With AM05, we obtain for YS [Fm-3m] (on the lattice of YSe) a DOS within ~0.2 eV of E_F of 0.518 states/eV per atom, a Fermi velocity averaged over the Fermi surface of 7.788 10⁵ m/s, a direction-averaged Drude plasma frequency of 6.236 eV and a product of resistivity and electron mean free path, averaged over directions of 10.78 10⁻¹⁶ Ω m². As measured, unstrained ClNa (ClNa structure, Fm-3m) has a band gap of 8.6 eV. Calculations on hexagonal ClNa [P63mc] (on the lattice of AgCl) with HSE06 yield a calculated lowest direct band-gap energy E_dir of 6.422 eV. Calculations on tetragonal CoMo3 [P4/mmm] with EAM (force field) yield a K_0 of 200 GPa. Calculations on rock salt NSc [Fm-3m] (+1.5% uniaxial strain along [001], other dimensions held) with optB88-vdW yield a DOS within ~0.2 eV of E_F of 0.018 states/eV per atom, an E_strained − E_unstrained of 2.936 meV per atom and a σ_uniaxial (tensile > 0) of 5.344 GPa. With GFN1-xTB (tight binding), we obtain for trigonal Mo2S7SeW2 [P3m1] (-1% biaxial strain in the (0001) plane) a hole effective mass (harmonic mean over directions) of 0.847 m_0, an E_strained − E_unstrained of 2.306 meV per atom and an average in-plane stress (tensile positive) of -2.155 GPa. With GLLB-SC, we obtain for inverse spinel Ga2MgO4 [Imma] (-1.6% uniaxial strain along [010]) a conduction-band effective mass of 0.32 m_0. With PBEsol, we obtain for a two-dimensional crystal of Br4CuSb a nearest-neighbor distance averaged over all atoms of 2.697 angstrom, a vertical distance between the top and bottom atoms of 3.498 angstrom, a lattice parameter along the a axis of 3.863 angstrom, a length of lattice vector b of 6.919 angstrom and an average Cu-site bond length (6 nearest neighbors) of 2.711 angstrom. Calculations on orthorhombic B2Fe [Pnma] (+1% biaxial strain in the (010) plane) with PET-OMat-S+D3(BJ) (machine-learned potential) yield a lowest optical phonon frequency at Γ (imaginary shown as negative) of 219.9 cm-1. Calculations on Mo3TaS6Se2 [P3m1] with PBE+D3(BJ) yield a lattice parameter along the a axis of 3.220 angstrom, a unit cell dimension c of 24.36 angstrom, a mass density of 6.218 g/cc, a nearest-neighbor distance averaged over all atoms of 2.438 angstrom, a minimum distance from Mo to its nearest neighbors of 2.403 angstrom and a largest Mo–ligand distance in the first coordination shell of 2.526 angstrom. Calculations on ferroelectric NNaO2 (+1.6% uniaxial strain along [010]) with PBEsol yield a lowest optical phonon frequency at Γ (imaginary shown as negative) of 125.6 cm-1. Calculations on a two-dimensional crystal of HfS2 with PBEsol yield a valence band maximum below the vacuum level of 6.31 eV. With LDA, we obtain for rhombohedral MoW [R-3m] (at 9 GPa) (remark: doubtful: the k-mesh, or the interpolation on it, may be too coarse) a DOS within ~0.2 eV of E_F of 0.777 states/eV per atom and a Fermi velocity averaged over the Fermi surface of 6.922 10⁵ m/s. In the lab, MnS (Fm-3m) shows a C11 of 143 GPa (NaCl structure). Calculations on cubic MnS [Fm-3m] with PBEsol (remark: not the ground state) yield a DOS within ~0.2 eV of E_F of 0.608 states/eV per atom, a Fermi velocity averaged over the Fermi surface of 5.773 10⁵ m/s, a degree of spin polarisation around E_F of -19.77 %, a G_Hill of 46.29 GPa, a Young's modulus (Voigt–Reuss–Hill average) of 111.2 GPa and a C11 of 154.8 GPa. Calculations on tetragonal Mg3O8Sn5 [P4mm] with PBE+D3(BJ) yield a hole effective mass (harmonic mean over directions) of 1.378 m_0. Calculations on monoclinic GeO8SiSn2 [Pm] with SevenNet-l3i5+D3(BJ) (machine-learned potential) yield a volume per atom of 10.5 Å^3/atom. Calculations on trigonal PtS4Sn [P-3m1] (+2.25% biaxial strain in the (0001) plane, other dimensions held) with rVV10 yield a conduction-band effective mass of 0.41 m_0. With GFN1-xTB (tight binding), we obtain for tetragonal Ge3Si2Sn [I-4m2] (-1.5% biaxial strain in the (001) plane) a volume per atom of 24.2 Å^3/atom. Calculations on hexagonal CrSe2Te2V [P-6m2] (-1.5% biaxial strain in the (0001) plane) with rev-vdW-DF2 yield a volume per atom of 21.3 Å^3/atom. With PBE, we obtain for cubic Cl6Cs2W [Fm-3m] (on the lattice of Rb2WCl6) a Poisson's ratio (Hill) of 0.310, a longitudinal wave velocity of the polycrystalline aggregate of 2.488 km/s, an aggregate shear-wave velocity V_S of 1.305 km/s and a Debye temperature Θ_D from the average sound velocity of 140.3 K. With PBE, we obtain for rhombohedral AgAlO2 [R3m] (at 4.5 GPa) a (V − V_0)/V_0 of -2.817 %. With PBEsol, we obtain for a two-dimensional crystal of OPb (+0.5% uniaxial strain along a shortest lattice vector) a valence band maximum below the vacuum level of 4.84 eV. Calculations on trigonal Si5Sn [P3m1] with GFN1-xTB (tight binding) (remark: without LO-TO splitting) yield a highest phonon wavenumber at q = 0 (without LO–TO splitting) of 467 cm-1. With PBE, we obtain for tetragonal FeMn [P4/mmm] (-4.5% biaxial strain in the (100) plane) (remark: doubtful) a volume per atom of 9.9 Å^3/atom. Calculations on monoclinic Ge4Si3Sn [Cm] (Cm order with 46% unlike pairs) with PBEsol (remark: doubtful: it includes the strain energy of another functional's geometry) yield a ΔH_f of 0.07 eV per atom.